Calculated properties

InTi$_2$Zn [P4/mmm, no. 123] by Meep, on r²SCAN → extinction ratio of the wire-grid polariser at a wavelength of 248 nm 36.2 dB, transmission of the wire grid at 248 nm 44 %
Cu$_2$O$_3$Sr [Cmmm, no. 65] by Meep, on r²SCAN+U with the gap of HSE06 → extinction ratio of the wire-grid polariser at a wavelength of 248 nm 12.8 dB, transmission of the wire grid at 248 nm 56 %
MgHg12 [Im-3], gap: HSE06, wavelength: 248, period: 100, width: 30, height: 150 by Meep, on PBEsol → extinction ratio of the wire-grid polariser at a wavelength of 248 nm 6.6 dB, transmission of the wire grid at 248 nm 37 %
orthorhombic Ag₂HgGeO₄ [Fmm2] by Meep, on r²SCAN → extinction ratio of the wire-grid polariser at a wavelength of 248 nm 12.3 dB, transmission of the wire grid at 248 nm 60 %